Computed values

crystal	space group	case	functional	remark	result
silicon	Fd-3m, cubic	interstitial Fe at the perfect 60° dislocation, Burgers vector 1/2⟨110⟩, line along ⟨110⟩, glide plane (111), core structure: glide set, with a 5/7 ring and its core atoms paired along the line, one defect per 15.4 Å of line	HSE06 on r2SCAN geometries	the same calculation in r2SCAN missed its lab check	E_b to the dislocation (E_b > 0 attractive), E_F − E_VBM = 0.23 eV 0.18 eV; E_b to the dislocation (E_b > 0 attractive), E_F − E_VBM = 0.73 eV 0.26 eV
silicon carbide	P63mc, hexagonal	H_i at a pure-edge threading dislocation with b = 1/3⟨11-20⟩, 4H crystal, dislocation running along [0001], b = 1/3⟨11-20⟩, plane of glide (1-100), energetically preferred core of those found, line coverage of one defect per 10.1 Å	HSE06 on r2SCAN geometries	the same calculation in r2SCAN missed its lab check in Si; may not be converged with the cell's size; a better reconstructed core would probably bind less	E_b to the dislocation (E_b > 0 attractive), E_F − E_VBM = 0.97 eV 3.29 eV; E_b to the dislocation (E_b > 0 attractive), E_F − E_VBM = 1.89 eV 4.08 eV
gallium arsenide	F-43m, cubic	missing gallium atom at the arsenic-terminated core of the 90° Shockley partial, Burgers vector 1/6⟨112⟩, line along ⟨110⟩, glide plane (111), core structure: glide set, with the double-period reconstruction, one defect per 16.0 Å of line	HSE06 on r2SCAN geometries	the same calculation in r2SCAN missed its lab check in Si; includes the potential of a charged line, which depends on the cell	binding energy to the dislocation (positive = attractive) for a mid-gap Fermi level, charge state -3 at the core and -2 in the bulk 1.96 eV; defect–dislocation binding energy for q = -1, positive for attraction 2.15 eV; defect–dislocation binding energy for q = -3, positive for attraction 1.99 eV
germanium	Fd-3m, cubic	substitutional Sb on the Ge site at the 30° Shockley partial dislocation, Burgers vector 1/6⟨112⟩, line along ⟨110⟩, glide plane (111), core structure: glide set, with its core atoms paired along the line, one defect per 16.1 Å of line	r2SCAN	this method missed its lab check in Si	E_b to the dislocation (E_b > 0 attractive), E_F − E_VBM = 0.09 eV 0.19 eV; E_b to the dislocation (E_b > 0 attractive), E_F − E_VBM = 0.23 eV 0.19 eV
molybdenum	Im-3m, cubic	Si solute substituting for Mo at the screw dislocation with Burgers vector 1/2⟨111⟩, b = 1/2⟨111⟩, line direction ⟨111⟩, defect spacing of 8.1 Å along the line	RPBE on PBEsol geometries	the same calculation in r2SCAN missed its lab check in other metals	E_b to the dislocation, positive if attractive 0.56 eV